wurtzite Ga₀.₇₅Sc₀.₂₅N alloyed with Y at 16.7% of the cation sites, fully relaxed, single Ga₂₈Sc₁₂Y₈N₄₈ SQS, single domain
functional: r2SCAN+rVV10
remark: not checked against measurements
elastic modulus C11: 245 GPa
elastic modulus C12: 139 GPa
elastic modulus C13: 122 GPa
elastic modulus C33: 188 GPa
elastic modulus C44: 72 GPa

Al,Ta-codoped polar orthorhombic HfO₂ (Pca2₁) with 6.25% Al and 6.25% Ta on the cation sites, (001)-oriented film, ε = 0% (biaxial), one Hf₂₈Al₂Ta₂O₆₄ special quasirandom structure, monodomain, x1 along the long cell axis, x3 along P referenced to fluorite
functional: DFT (LDA)
remark: not checked against measurements
elastic modulus C11: 392 GPa
elastic modulus C22: 409 GPa
elastic modulus C33: 405 GPa
elastic modulus C23: 139 GPa
elastic modulus C13: 121 GPa
elastic modulus C12: 153 GPa